DFT results

| Crystal | Functional | Surface energy (E_surf) [J/m^2] | Clearing threshold in Δμ [eV] | Average surface stress σ_s [N/m] | Distance in chemical potential to a phase boundary [eV] | ΔE (segregation) [eV] |
|---|---|---|---|---|---|---|
| B in Si(001) under −1% strain exposed to As at Δμ_As = −0.1 eV | VASP (PBE) | 0.399 | -0.885 | 1.69 | 0.78 | 0.584 |
| Ge in Si(001) (Δμ_I = −0.45 eV) | Our DFT code (r²SCAN) | 0.803 | -1.11 | -0.534 | 0.54 | -0.0345 |